First-principles data

| compound | case | functional | remark | result |
|---|---|---|---|---|
| the gas-phase dissociative electron attachment e⁻ + ClO3F → ClO2F + O⁻ | - | B2GP-PLYP-D3(BJ)//ωB97X-D3(BJ) | not checked against measurements | Eth (thermochemical, 0 K) 0.61 eV |
| PH3 elimination from gaseous Co(CO)(NO)(PH3)⁺ yielding Co(CO)(NO)⁺ | - | ωB97M-V//ωB97X-D3(BJ) | not checked against measurements; unsure, as CCSD(T) disagrees; spin-contaminated | 0 K dissociation energy 1.56 eV |
| amorphous SiO2 with 4.1 OH per nm² | etch step (*O)2Si(OH)2 + HF(g) + H2O(g) → (*O)2SiF(OH) + H2O(g) + H2O(g) (HF replacing OH, with H2O as the proton's relay), at a site where one Si atom starts bonded to O at 1.60, O at 1.63, O at 1.64, O at 1.64 Å, 1.45 nm² cell | ωB97M-V//r2SCAN+rVV10 with a CCSD(T) cluster correction | r2SCAN+rVV10 missed its lab check on barriers; one patch of a glass that a learned potential made; one site of one small amorphous model; the surface is metastable, as it has a lower form | activation energy from the adsorbed state 0.74 eV; energy of the TS referenced to the separated reactants -0.49 eV; ETS − E_products(ads) 0.58 eV; highest overall barrier between any state and a later state, with the desorption step counted 0.99 eV |
| the gas-phase dissociative ionization e⁻ + InMeI → InI + CH3⁺ + 2 e⁻ | - | r2SCAN-D4//ωB97X-D3(BJ) | not checked against measurements | Eth (thermochemical, 0 K) 10.80 eV |